We ran DFT (r2SCAN) on a Co dopant on an Os site (Co_Os) in Os₂Si₂Th (I4/mmm, no. 139) (sublattice concentration 1/10) and found that its density of states within about 0.4 eV of the Fermi level is 0.430 states/eV per atom.

We ran DFT (r2SCAN) on CSi₆Sn (P-42m, no. 111) and found that its density of states within about 0.4 eV of the Fermi level is 0.132 states/eV per atom and its energy of mixing from SnSi3 and CSi3 in the P-4m2 structure is 131.9 meV/atom.

We ran DFT (PBE) on a neutral Cd-on-As antisite defect (Cd_As) in AsCdPt₅ (P4/mmm, no. 123) (supercell of 28 atoms) (remark: doubtful) and found that its density of states within about 0.4 eV of the Fermi level is 0.605 states/eV per atom.

When a neutral Sn vacancy in SnPtTe4 (P2/m) (24-atom cell) is calculated with optB88-vdW, the density of states within about 0.4 eV of the Fermi level is 0.535 states/eV per atom.